Simulation summary

Tl3Cr2PuS6 (space group C2/m)
functional: DFT-HSE06
computed least direct gap: 0.94 eV

TbErAc2O6 (space group P21/c)
functional: DFT-r2SCAN
remark: 4f levels left out
computed least direct gap: 5.06 eV
computed band gap with spin-orbit coupling: 4.92 eV
computed least direct gap with spin-orbit coupling: 5.00 eV

BiAsO$_4$ (space group P2$_1$/c)
functional: GW (G0W0@r2SCAN)
computed least direct gap: 5.53 eV
quasiparticle weight at valence top: 0.77
quasiparticle weight at conduction bottom: 0.83
computed band gap with spin-orbit coupling: 4.90 eV
computed least direct gap with spin-orbit coupling: 5.03 eV

Rb$_2$Ce$_2$PaSe$_6$ (space group C2/m)
functional: DFT-HSE06
computed least direct gap: 2.28 eV

AgMg$_2$InTe$_4$ (space group I$\bar{4}$2m)
functional: DFT-HSE06
computed least direct gap: 2.05 eV
computed band gap with spin-orbit coupling: 1.79 eV
computed least direct gap with spin-orbit coupling: 1.79 eV

K$_2$SrI$_2$Br$_2$ (space group C2/m)
functional: DFT-HSE06
computed least direct gap: 4.81 eV
computed band gap with spin-orbit coupling: 4.49 eV
computed least direct gap with spin-orbit coupling: 4.52 eV

Na$_2$ZnSiO$_4$ (space group Pc)
functional: GW (G0W0@r2SCAN)
computed least direct gap: 6.74 eV
quasiparticle weight at valence top: 0.79
quasiparticle weight at conduction bottom: 0.86
computed band gap with spin-orbit coupling: 6.51 eV
computed least direct gap with spin-orbit coupling: 6.74 eV

RbPuSnCl$_6$ (space group P312)
functional: DFT-HSE06
computed least direct gap: 3.44 eV

Sr3Po2Se (space group P-3m1)
functional: DFT-HSE06
computed least direct gap: 2.49 eV
computed band gap with spin-orbit coupling: 1.38 eV
computed least direct gap with spin-orbit coupling: 1.72 eV

RbLi2InBr6 (space group R-3)
functional: DFT-HSE06
computed least direct gap: 4.19 eV
computed band gap with spin-orbit coupling: 4.00 eV
computed least direct gap with spin-orbit coupling: 4.00 eV

SrBi2Se4 (space group R-3m)
functional: DFT-HSE06
computed least direct gap: 1.21 eV
computed band gap with spin-orbit coupling: 0.52 eV
computed least direct gap with spin-orbit coupling: 0.52 eV

Bi$_5$CuS$_8$ (space group C2)
functional: DFT-HSE06
computed least direct gap: 0.84 eV
computed band gap with spin-orbit coupling: 0.32 eV
computed least direct gap with spin-orbit coupling: 0.41 eV

C17H20O2 (space group P-1)
functional: DFT-HSE06
computed least direct gap: 3.80 eV
computed band gap with spin-orbit coupling: 3.80 eV

K$_3$PuCl$_6$ (space group R$\bar{3}$)
functional: DFT-HSE06
computed least direct gap: 3.67 eV

K2(N3)Br (space group P4/mbm)
functional: DFT-HSE06
computed least direct gap: 5.06 eV
computed band gap with spin-orbit coupling: 5.07 eV

Rb6Au2H3Br (space group C2/m)
functional: r2SCAN+rVV10
computed least direct gap: 1.60 eV
computed band gap with spin-orbit coupling: 1.51 eV